Simulation summary

Calculations on BaRh2B2 (I4/mmm) (r2SCAN structure) with r²SCAN+SOC yield a mean Fermi velocity of 5.61 ×10⁵ m/s.
Calculations on NbSn2 (Fddd) (r2SCAN structure, axes a < b < c) with DFT-HSE06 yield a mean Fermi velocity of 5.03 ×10⁵ m/s.
Calculations on B11 ZrAg (P4/nmm) (r2SCAN structure) with DFT-HSE06 yield a mean Fermi velocity of 6.07 ×10⁵ m/s.
Calculations on SrHg3 intermetallic (P6_3/mmc) (relaxed using the r2SCAN functional) with DFT-HSE06 yield a mean Fermi velocity of 8.83 ×10⁵ m/s.
Calculations on Lu3Pd2Ga9 intermetallic (Immm) (relaxed using the r2SCAN functional, a the shortest axis and c the longest) with DFT-HSE06 yield a mean Fermi velocity of 7.34 ×10⁵ m/s.
With r²SCAN+SOC, we obtain for NbNiGe (niobium nickel germanide) (Pnma) (r2SCAN-relaxed structure, b < a < c) a mean Fermi velocity of 2.71 ×10⁵ m/s.
With DFT-r2SCAN, we obtain for hexagonal Laves phase MgIr2 (relaxed using the r2SCAN functional) a mean Fermi velocity of 4.64 ×10⁵ m/s.
Calculations on KAu4Sn2 intermetallic (I-4c2) (relaxed using the r2SCAN functional) with r²SCAN+SOC yield a mean Fermi velocity of 8.02 ×10⁵ m/s.
With DFT-HSE06, we obtain for orthorhombic Mo2NiB2 (relaxed using the r2SCAN functional, a the shortest axis and c the longest) a mean Fermi velocity of 4.95 ×10⁵ m/s.
Calculations on CuCo2S4 (copper cobalt sulfide) (Fd-3m) (relaxed using the r2SCAN functional) with DFT-HSE06 yield a mean Fermi velocity of 4.64 ×10⁵ m/s.
With DFT-HSE06, we obtain for Nb5Te4 (I4/m) (r2SCAN structure) a mean Fermi velocity of 4.48 ×10⁵ m/s.
Calculations on La3ZrSb5 (P63/mcm) (r2SCAN structure) with DFT-PBEsol (remark: without dispersion, so weakly bound layers or chains may lie too far apart) yield a mean Fermi velocity of 6.17 ×10⁵ m/s.
Calculations on TiAs2-type HfSb2 (r2SCAN-relaxed structure, c < a < b) with DFT-PBEsol yield a mean Fermi velocity of 3.88 ×10⁵ m/s.
With r²SCAN+SOC, we obtain for ZrRhSn intermetallic (P-62m) (relaxed using the r2SCAN functional) a mean Fermi velocity of 5.03 ×10⁵ m/s.
Calculations on Ca2MgPt2 intermetallic (Immm) (relaxed using the r2SCAN functional, a the shortest axis and c the longest) with DFT-r2SCAN yield a mean Fermi velocity of 7.54 ×10⁵ m/s.
With r²SCAN+SOC, we obtain for face-centered cubic Pb (relaxed using the r2SCAN functional) a mean Fermi velocity of 13.4 ×10⁵ m/s.
With DFT-PBEsol, we obtain for Ag3O (silver oxide) (P-31m) (relaxed using the r2SCAN functional) (remark: it has a gap, or nearly one, in some functional, so may be no metal) a mean Fermi velocity of 4.46 ×10⁵ m/s.
Calculations on Mo2BC (Cmcm) (r2SCAN-relaxed structure, c < a < b) with r²SCAN+SOC (remark: the lattice has imaginary phonons at 295 K in one or more functionals) yield a mean Fermi velocity of 5.35 ×10⁵ m/s.
With DFT-PBEsol, we obtain for HfNi3 intermetallic (P6_3/mmc) (relaxed using the r2SCAN functional) a mean Fermi velocity of 3.91 ×10⁵ m/s.
Calculations on LaMgRh (Pnma) (r2SCAN structure, axes b < a < c) with r²SCAN+SOC yield a mean Fermi velocity of 3.43 ×10⁵ m/s.
With DFT-PBEsol, we obtain for ScZn2 (P63/mmc) (r2SCAN structure) a mean Fermi velocity of 2.88 ×10⁵ m/s.
Calculations on D019 Al3Y (P63/mmc) (r2SCAN structure) with r²SCAN+SOC yield a mean Fermi velocity of 7.09 ×10⁵ m/s.
Calculations on AlB2-type ZrB2 (P6/mmm) (relaxed using the r2SCAN functional) with DFT-PBEsol yield a mean Fermi velocity of 9.12 ×10⁵ m/s.
With DFT-HSE06, we obtain for CaSn3 intermetallic (Pm-3m) (relaxed using the r2SCAN functional) (remark: the lattice has imaginary phonons at 295 K in one or more functionals) a mean Fermi velocity of 11.3 ×10⁵ m/s.
Calculations on La2B3Br (P-6m2) (r2SCAN structure) with DFT-r2SCAN yield a mean Fermi velocity of 2.47 ×10⁵ m/s.
With LAK, we obtain for Cu3SbSe4 (I-42m) (relaxed using the r2SCAN functional) a mean Fermi velocity of 3.25 ×10⁵ m/s.
Calculations on Ca5Cu2Cd intermetallic (I4/mcm) (relaxed using the r2SCAN functional) with DFT-PBEsol yield a mean Fermi velocity of 4.30 ×10⁵ m/s.
Calculations on BaAl2 (Fd-3m) (r2SCAN structure) with r²SCAN+SOC yield a mean Fermi velocity of 7.24 ×10⁵ m/s.
Calculations on Mg3Ir intermetallic (P6_3cm) (relaxed using the r2SCAN functional) with LAK yield a mean Fermi velocity of 7.10 ×10⁵ m/s.
With DFT-PBEsol, we obtain for skutterudite LaOs4P12 (relaxed using the r2SCAN functional) a mean Fermi velocity of 2.52 ×10⁵ m/s.
With LAK, we obtain for BaZn5 intermetallic (Cmcm) (crystal structure from r²SCAN, lattice constants ordered c < b < a) a mean Fermi velocity of 5.97 ×10⁵ m/s.
Calculations on Ti2AlN (P63/mmc) (r2SCAN structure) with DFT-r2SCAN yield a mean Fermi velocity of 4.33 ×10⁵ m/s.